Simulation summary

Q: What does rev-vdW-DF2 give for an ordered monolayer of the phosphonic acid C4H11O3P (R-PO(OH)2 → RPO3H* + ½ H2, R = butyl) on bare Pt(111) surface (5 molecules per nm², 1 per cell) (remark: includes a rearrangement of the surface)?
A: The tail gauche bond count is 0 per cell, the average number of bonds formed with the substrate is 2 per molecule and the average adsorbate–substrate bond length d(O–Pt) is 2.17 Å.

Task: estimate the HSE06 + one-dimensional multiphonon theory result for the In–Pt complex (In_{Si}–Pt_{Si}) in Si (silicon) (net spin 1 μB at charge 0 and 0 μB at charge -1) (remark: from an extrapolated curve; such values missed their lab check badly, and real capture can be far faster).
Answer: electron capture cross section by direct multiphonon emission at 300 K for the defect in charge state 0 4.5e-17 cm², electron capture cross section by direct multiphonon emission at 150 K for the defect in charge state 0 3e-18 cm², electron capture cross section by direct multiphonon emission at 450 K for the defect in charge state 0 1.1e-16 cm², electron capture coefficient C_n at 300 K by direct multiphonon capture, initial charge state 0 9.4e-10 cm³/s and E_σ for electron capture near 300 K, initial charge state q = 0 0.07 eV

Task: estimate the LAK on r2SCAN geometries result for a Zn atom (bonded to 4 O at 1.94 to 2.07 Å) in amorphous ternary oxide containing gallium and zinc in a mole ratio of 2 to 1 (defect-free, quenched sample 4) (remark: such values missed their lab check; a learned potential made the glass).
Answer: ⁶⁷Zn quadrupolar coupling constant C_Q 25.7 MHz

Task: estimate the DFT (PBEsol) result for the band of the bend of OH bonded to Ta (one mode per cell) at the reacting site after the step Ta-O-H* + HfCl4 → Ta-O-HfCl3* + HCl (earlier: TaCl5 binds at O-H and loses Cl as HCl, then H2O replaces the grafted group's Cl with OH, releasing HCl (four times)) on (101)-oriented alpha-cristobalite SiO₂ with 4.9 Q3 Si-OH surface sites per nm² (1.6 nm² cell) (remark: not checked against measurements; the product may have lower forms).
Answer: infrared intensity I_⊥ (per cell, field perpendicular to the surface plane) 20 km/mol

Q: What does DFT (PBEsol) give for the band of the antisymmetric Hf-O stretch of O bonded to two Al and Hf (mixed with the skeletal bend at Al bonded to six O; the higher in wavenumber of 2 such; one mode per cell) at the reacting site after the step O-H* + (O)2HfCl2* → (O)3HfCl* + HCl (earlier: HfCl4 binds at O-H and loses Cl as HCl, then the grafted group loses Cl as HCl to another O-H) on hydroxylated α-Al₂O₃(0001) surface with 15.3 bridging OH groups per nm² (1.4 nm² cell) (remark: the product may have lower forms)?
A: The average length of the bonds undergoing the stretching vibration is 1.914 Å.

Task: estimate the DFT (PBEsol) result for Fe2/Ti(0001) (lowest form found, unreacted with the surface) (remark: the same calculation in r2SCAN+rVV10 missed its lab check; includes a change of the slab's own moment; the program warned about an electronic state; the slab's magnetism may be an artefact; its magnetic state differs between methods).
Answer: binding energy per atom relative to isolated adatoms (positive = bound) -0.05 eV and dissociation energy for loss of one atom as an isolated adatom -0.09 eV

Task: estimate the LAK on r2SCAN geometries result for an O atom (bonded to 1 In, 1 Ga and 1 Zn at 1.83 to 2.09 Å) in amorphous In-Ga-Zn-O (In:Ga:Zn = 2:3:1) (defect-free, quenched sample 7) (remark: such values missed their lab check; a learned potential made the glass).
Answer: electric quadrupole coupling constant C_Q of the O-17 nucleus 5.47 MHz

Task: estimate the PBEsol ΔSCF on r2SCAN+rVV10 geometries result for a surface O atom (bonded to H and Zr; 0.8 Å above the adsorbate-free surface's top heavy atom) beside intact adsorbed Ti(NMe2)4 on hydroxylated monoclinic ZrO₂ (1̄11) facet with 4.5 μ-OH groups per nm² (coverage 0.75 per nm²) (remark: its lab check passed, but had no case like this; a bond of the surface opens).
Answer: binding energy E_b of the oxygen 1s level with respect to the vacuum level of the surface without adsorbates (calibrated to one measured line) 535.14 eV and O 1s binding energy shift relative to the substrate peak 0.31 eV

Task: estimate the r2SCAN with half a core hole result for the O atom (of those within 4 Å) whose 1s level changes most at an O vacancy (charge +2) in amorphous In-Ga-Zn-O (In:Ga:Zn = 1:3:6) (remark: such values missed their lab check; a learned potential made the glass; some sites aren't minima in HSE06; most sites include a lasting rearrangement of the glass).
Answer: mean shift of the O K-edge absorption onset for the 3 sites coordinated by 1 Ga and 2 Zn, relative to the same atom in the defect-free structure -0.48 eV, mean shift of the O K-edge absorption onset for the 6 sites coordinated by 1 Ga and 3 Zn, relative to the same atom in the defect-free structure 0.09 eV, per-atom defect-induced shift of the O K-edge onset, averaged over the 4 O sites coordinated by 1 In, 1 Ga and 1 Zn -0.42 eV, per-atom defect-induced shift of the O K-edge onset, averaged over the 7 O sites coordinated by 1 In, 1 Ga and 2 Zn -0.02 eV, mean shift of the O K-edge absorption onset for the 3 sites coordinated by 1 In and 3 Zn, relative to the same atom in the defect-free structure -0.13 eV and shift of the O K-edge absorption onset relative to the same atom without the defect, mean over the 3 sites bonded to 4 Zn -0.01 eV

Task: estimate the HISS + transition-state theory with r2SCAN prefactors result for hydrogen interstitial defect in a-In-Hf-O, In/Hf = 5/1 (remark: a learned potential made the glass; the activation energy is too high, to judge by measurements on In-Ga-Zn oxides).
Answer: standard deviation over samples of E_a for defect diffusion, charge state +1, T from 100 to 400 °C 0.20 eV

Q: What does DFT (r2SCAN) give for an O atom (bonded to 1 In and 2 Ga; 3.56 Å from the defect) at an O vacancy (charge 0; the missing O was bonded to 1 In and 2 Ga; nearest metals Ga at 1.5 Å, In at 1.6 Å, Ga at 2.6 Å, Ga at 3.3 Å and In at 3.4 Å) in amorphous ternary oxide containing indium and gallium in a mole ratio of 1 to 1 (remark: not checked against measurements; a learned potential made the glass; with the core hole its sign may differ)?
A: The initial-state O 1s binding energy relative to the average for oxygen in the defect-free film is 0.20 eV and the O 1s BE shift (initial state only, same atom, defective minus pristine) is 0.04 eV.

Task: estimate the rev-vdW-DF2 on r2SCAN+rVV10 geometries result for a lone Br atom on free-standing graphene with a 90°-rotated C-C bond (Stone-Wales defect) (remark: barely checked against measurements).
Answer: energy released on binding the free atom at its most stable site 1.08 eV, E(adsorbed) − E(sheet) − ½E(Br₂), deepest site 0.15 eV and deepest-site energy referenced to an adatom on the defect-free sheet -0.22 eV

Q: What does DFT (r2SCAN) give for interstitial O (Oᵢ) in beta-gallia (net spin 1 μB at charge -1 and 0 μB at charge -2, in a metastable form at charge -2) (remark: one charge is never the lowest (negative U); a lower electronic state was found; such values missed their lab check)?
A: The lattice relaxation energy in charge state -1, starting from the relaxed structure of charge state -2 is 1.61 eV, the S (q = -1, from the q = -2 geometry) is 59, the accepting-mode phonon energy ħΩ for charge state -1, along the -1/-2 configuration coordinate is 24 meV, the lattice relaxation energy in charge state -2, starting from the relaxed structure of charge state -1 is 1.89 eV, the S (q = -2, from the q = -1 geometry) is 52 and the accepting-mode phonon energy ħΩ for charge state -2, along the -1/-2 configuration coordinate is 33 meV.

Q: What does r2SCAN+rVV10 give for the band of the antisymmetric Hf-O stretch of O bonded to Hf and three Zn (mixed with the Zn-O stretch of O bonded to Hf and three Zn; one mode per cell) at the reacting site after the step HfCl4 → HfCl3* + Cl* on adsorbate-free wurtzite ZnO(101̄0) (1.3 nm² cell) (remark: not checked against measurements; the product may have lower forms; less sure, as it couples to atoms that were held)?
A: The infrared intensity I_⊥ (per cell, field perpendicular to the surface plane) is 0.6 km/mol.

Task: estimate the HSE06 on r2SCAN+rVV10 geometries result for layered hexagonal BeO alloyed with Zn (16.7% of the cation sublattice), flat layers imposed (stress-free, one quasi-random Be40Zn8O48 cell) (remark: this method missed its lab check).
Answer: theoretical band-gap energy (counting any defect levels) 5.97 eV

Q: What does r2SCAN molecular dynamics give for one impact of a neutral 15 eV Ar atom on monolayer of WS2 (incident along the normal, aimed at a point 0.1 Å from the middle of the widest gap between the top atoms, on a line that passes 1.73 Å from S at the top and 1.87 Å from S at the top, slab at 0 K, depths below the host's highest atom, negative above it) (remark: one trajectory, not a mean)?
A: The depth coordinate of the projectile at time 72.1 fs is -0.83 Å, the depth coordinate of the projectile at time 86 fs is -1.50 Å, the depth coordinate of the projectile at time 96.9 fs is -2.16 Å and the depth coordinate of the projectile at time 107.2 fs is -2.81 Å.

Q: What does LC-ωPBE-D3(BJ)/SMD//B3LYP-D4 give for the HF-facilitated splitting of the Si–N linkage of Si(NHSiH₃)₃-NH₂ (a molecular model of silicon nitride) by water in aqueous media (3 further explicit waters, etchant at 1 mol/L, associative path) (remark: this method missed its lab check; the change with temperature is unreliable; another of the molecules may react from a side branch more easily; ωB97M-V's Si-N barriers are far below those from measured etch rates)?
A: The base-10 logarithm of the per-bond Eyring rate in s⁻¹ at 80 °C and an etchant concentration of 1 mol L⁻¹ is 5.3.

Task: estimate the DFT (r2SCAN) result for the Hf–Hf complex (Hf_{Si}–Hf_{Si}) in β-silicon nitride [No. 176] (charge 0).
Answer: Bader effective charge of an individual N atom at a distance of 3.2 Å from the defect center -2.12 e, Bader effective charge of an individual N atom at a distance of 3.3 Å from the defect center -2.12 e, Bader effective charge of an individual Si atom at a distance of 3.8 Å from the defect center 3.09 e, Bader effective charge of an individual Si atom at a distance of 3.9 Å from the defect center 3.09 e, mean Bader charge per atom for 2 Si atoms lying 4.1 Å from the defect center 3.08 e and Bader effective charge of an individual N atom at a distance of 4.1 Å from the defect center -2.31 e

Q: What does DFT (r2SCAN) give for an O atom (of a hydroxyl; neighbours In at 2.20 Å (which has 6 O), In at 2.26 Å (3 O), In at 2.44 Å (6 O); H at 0.973 Å; 0.97 Å from the defect) at interstitial H (charge -1; as a hydroxyl; nearest metals In at 2.6 Å, In at 2.7 Å, In at 2.8 Å, In at 3.5 Å and In at 3.6 Å) in a-In₂O₃ (remark: not checked against measurements; a learned potential made the glass; the structure isn't a minimum in HSE06; it may ionize in a larger cell; metals trap two of the electrons, and in HSE06 such forms are almost never as stable as charge +1; includes a lasting rearrangement of the glass; without the cell's charged background, about 0.2 eV higher per unit of positive charge; with the core hole its sign may differ)?
A: The initial-state O 1s binding energy relative to the average for oxygen in the defect-free film is 1.30 eV and the O 1s BE shift (initial state only, same atom, defective minus pristine) is 2.00 eV.

Q: What does r2SCAN+rVV10 give for Re3 cluster adsorbed on clean TaC(100) (lowest flat-lying form)?
A: The shortest intracluster Re–Re distance is 2.45 Å, the shortest adsorbate–C(surface) distance is 1.89 Å, the Bader net charge on the supported cluster (positive = electron-deficient) is -0.56 e, the sum of the Hirshfeld spin moments of the cluster atoms is 0.0 μB and the cluster–support adhesion energy, E_adh (gas-phase cluster fixed in the adsorbed geometry as reference, positive for binding) is 11.84 eV.

Q: What does PBEsol ΔSCF on r2SCAN geometries give for the N–Y complex (N_{O}–Y_{Hf}) in HfZrO₄ (HZO) [No. 7] (polar orthorhombic phase, Hf and Zr in alternate (001) planes, charge 0, on the O site with 2 Zr at 2.04 to 2.16 Å and 1 Hf at 2.13 Å, atom: N with 1 O at 1.54 Å, 2 Zr at 2.14 to 2.15 Å, 1 Y at 2.40 Å and 1 Hf at 2.84 Å, part of the defect) (remark: such values missed their lab check)?
A: The ΔE_B(N 1s) relative to N_O (q = -1) is 2.28 eV.

Q: What does harmonic transition-state theory on RPBE//rev-vdW-DF2 give for the reaction Mo(N(CH3)2)4* → Mo(N(CH3)2)3* + N(CH3)2* on Si-terminated tetragonal MoSi2(112) precovered with 3.6 N(CH3)2 per nm² (1.65 nm² cell) (remark: may be too fast, as any rise to the separated fragments isn't counted)?
A: The log10 of the reactive uptake coefficient at 300 °C, excluding site blocking by the layer is -37.8.

Q: What does DFT (r2SCAN) give for the P21/c monoclinic phase of HfO₂ with Sr dopants on 6.25% of cation sites and W co-dopants on 6.25% (stress-free, one quasi-random Hf28Sr2W2O64 cell) (remark: not checked against measurements)?
A: The theoretical band-gap energy (counting any defect levels) is 2.77 eV.

Task: estimate the r2SCAN+rVV10//rev-vdW-DF2 result for SiH2Cl adsorbed on Ni-terminated δ-Ni2Si(100) (axes b < a < c) precovered with 22.9 Ni per nm² (1.05 nm² cell) (remark: the same calculation in rev-vdW-DF2 missed its lab check on clean surfaces; may include the slab's own magnetism).
Answer: formation energy E_f with respect to gaseous SiH₄, HCl and H₂ -3.43 eV and change in adsorption energy relative to the clean surface (positive = weaker binding) -0.37 eV